Simulation summary

r2SCAN predicts that AlO6Y3 (space group R-3) has a first-order pressure coefficient of the electronic gap of 11.3 meV/GPa, a calculated hydrostatic deformation potential of the gap (dE_g/dlnV) of -1.84 eV, a calculated direct-gap volume deformation potential aV of -1.84 eV and a modulus of hydrostatic compression of 162 GPa.